At the r²SCAN level, V3MoO6 (R3) (remark: doubtful) shows a mean density of states in a window of roughly ±0.2 eV centred on EF of 0.479 states/eV per atom, a spin polarization ratio near the Fermi energy of 96.84 % and a maximum atom-resolved spin moment of 1.898 μ_B.
According to LDA, cobalt aluminide (R-3m) (+1% biaxial strain in the (0001) plane, other dimensions held) has a mean density of states in a window of roughly ±0.2 eV centred on EF of 0.917 states/eV per atom, an avg. Fermi velocity vF of 2.554 10⁵ m/s, a spin polarization ratio near the Fermi energy of -39.60 % and a maximum atom-resolved spin moment of 1.272 μ_B.
At the LDA level, a two-dimensional structure of NbMoS4 shows a mean density of states in a window of roughly ±0.2 eV centred on EF of 0.493 states/eV per atom.
According to PBE+D3(BJ), Re2SSeTe2 (P3m1) has a mean density of states in a window of roughly ±0.2 eV centred on EF of 0.773 states/eV per atom.